DFT results

| compound | space group | method | maximum principal index of refraction at λ = 1550 nm |
|---|---|---|---|
| GeB3 | Imma | r2SCAN with the gap of HSE06, with independent particles | 3.38 |
| alpha-Zr2N2S | - | r2SCAN with the gap of HSE06, with independent particles | 2.85 |
| MgMo2N2S2 | P-3m1 | r2SCAN with the gap of HSE06, with independent particles | 3.44 |
| MgMo2N4H2 | P-3m1 | r2SCAN+rVV10 with the gap of HSE06, with independent particles | 3.41 |